{"formula": "Mo2V2C3", "sg": "R3m", "case": "at 16 GPa", "xc": "TPSS", "density of states within about 0.2 eV of the Fermi level [states/eV per atom]": 0.563}
{"formula": "Zr2OsSi2", "sg": "C2/m", "xc": "PBEsol", "density of states within about 0.2 eV of the Fermi level [states/eV per atom]": 0.445, "shear modulus (Hill average) [GPa]": 100.4, "Young's modulus (Hill average) [GPa]": 253.8, "Poisson's ratio (Hill average)": 0.264, "longitudinal speed of sound in a polycrystal [km/s]": 6.069, "transverse speed of sound in a polycrystal [km/s]": 3.435}
{"formula": "L12 VRh3", "case": "biaxial ε∥ = +1.6%, (001) plane", "xc": "r2SCAN+rVV10", "remark": "doubtful: the average over energy may be far from the value at the Fermi level itself, and can even change the other way", "density of states within about 0.2 eV of the Fermi level [states/eV per atom]": 0.571}
{"formula": "GaSbSe2Te", "sg": "P3m1", "xc": "HSE06+D3(BJ)", "density of states within about 0.2 eV of the Fermi level [states/eV per atom]": 0.070}
{"formula": "Y3Pd2Cd", "sg": "P4/mmm", "xc": "SG4", "density of states within about 0.2 eV of the Fermi level [states/eV per atom]": 0.653}
{"formula": "MoTiCSi", "sg": "R3m", "xc": "LDA", "density of states within about 0.2 eV of the Fermi level [states/eV per atom]": 0.773, "mean Fermi velocity [10⁵ m/s]": 3.395}
{"formula": "Hf3TaP4", "sg": "P3m1", "xc": "MS2", "density of states within about 0.2 eV of the Fermi level [states/eV per atom]": 0.310}
{"formula": "V2PtNi3", "sg": "P4/mmm", "xc": "LDA", "density of states within about 0.2 eV of the Fermi level [states/eV per atom]": 1.214}
{"formula": "MoRu3", "sg": "Pmm2", "case": "uniaxial strain ε = +2% along [010]", "xc": "SCAN", "density of states within about 0.2 eV of the Fermi level [states/eV per atom]": 0.883, "mean Fermi velocity [10⁵ m/s]": 4.694}
{"formula": "Fe2Pt", "sg": "P-3m1", "case": "at 10 GPa", "xc": "optB86b-vdW", "density of states within about 0.2 eV of the Fermi level [states/eV per atom]": 1.200, "spin polarisation near the Fermi level [%]": -74.34, "largest spin moment on one atom [μB]": 2.725}
{"formula": "Mn2B", "sg": "I4/mcm", "xc": "mTASK", "density of states within about 0.2 eV of the Fermi level [states/eV per atom]": 0.734}
{"formula": "Co2NiIrAl4", "sg": "Pmm2", "xc": "LDA", "density of states within about 0.2 eV of the Fermi level [states/eV per atom]": 0.574, "largest spin moment on one atom [μB]": 0.002}
{"formula": "VFeIrNi", "sg": "Pmmm", "case": "+1% (001) biaxial strain, out-of-plane dimension fixed", "xc": "r2SCAN", "remark": "doubtful", "density of states within about 0.2 eV of the Fermi level [states/eV per atom]": 0.492, "mean Fermi velocity [10⁵ m/s]": 3.639, "spin polarisation near the Fermi level [%]": -67.83, "largest spin moment on one atom [μB]": 2.859, "energy relative to the unstrained cell [meV/atom]": 3.443, "mean in-plane stress, positive in tension [GPa]": 4.477}
{"formula": "MoFe2Pt", "sg": "I-4m2", "xc": "PBEsol", "remark": "doubtful", "density of states within about 0.2 eV of the Fermi level [states/eV per atom]": 0.868, "mean Fermi velocity [10⁵ m/s]": 3.471, "spin polarisation near the Fermi level [%]": -26.63, "largest spin moment on one atom [μB]": 2.031, "magnetocrystalline anisotropy (positive for an easy axis) [meV/atom]": -0.208, "magnetocrystalline anisotropy per volume (positive for an easy axis) [MJ/m³]": -2.591}
{"formula": "FePt6Zn", "sg": "P4/mmm", "xc": "PBEsol", "density of states within about 0.2 eV of the Fermi level [states/eV per atom]": 0.775, "spin polarisation near the Fermi level [%]": -1.31, "largest spin moment on one atom [μB]": 3.147, "orbital moment of the most magnetic element [μB]": 0.033}
{"formula": "PtLi7", "sg": "Fm-3m", "case": "+2% biaxial strain in the (001) plane", "xc": "r2SCAN", "remark": "doubtful: the k-mesh, or the interpolation on it, may be too coarse", "density of states within about 0.2 eV of the Fermi level [states/eV per atom]": 0.334}
{"formula": "Sc3Pd2Sn4", "sg": "P-6", "xc": "LAK", "density of states within about 0.2 eV of the Fermi level [states/eV per atom]": 0.642}
{"formula": "In3Te2", "sg": "R-3m", "case": "under 3 GPa", "xc": "TASK", "density of states within about 0.2 eV of the Fermi level [states/eV per atom]": 0.264}
{"formula": "Zr3NO", "sg": "R-3", "xc": "MS0", "density of states within about 0.2 eV of the Fermi level [states/eV per atom]": 0.463}
{"formula": "MgMnRhPt", "sg": "F-43m", "xc": "LDA", "density of states within about 0.2 eV of the Fermi level [states/eV per atom]": 0.450, "mean Fermi velocity [10⁵ m/s]": 2.662, "spin polarisation near the Fermi level [%]": 53.74, "largest spin moment on one atom [μB]": 3.310}
{"formula": "HfNbSe2Te2", "sg": "Cm", "xc": "HSE06+D3(BJ)", "density of states within about 0.2 eV of the Fermi level [states/eV per atom]": 0.391}
{"formula": "V2W3Sn", "sg": "Cmmm", "xc": "LDA", "density of states within about 0.2 eV of the Fermi level [states/eV per atom]": 0.648}
{"formula": "C54 TiGe2", "case": "uniaxial strain ∥ [100]: +3%, transverse dimensions constant", "xc": "PBEsol", "density of states within about 0.2 eV of the Fermi level [states/eV per atom]": 0.362, "energy relative to the unstrained cell [meV/atom]": 9.755, "uniaxial stress, positive in tension [GPa]": 6.552}
{"formula": "Ni2CuAl6", "sg": "Immm", "xc": "HSE06", "density of states within about 0.2 eV of the Fermi level [states/eV per atom]": 0.313}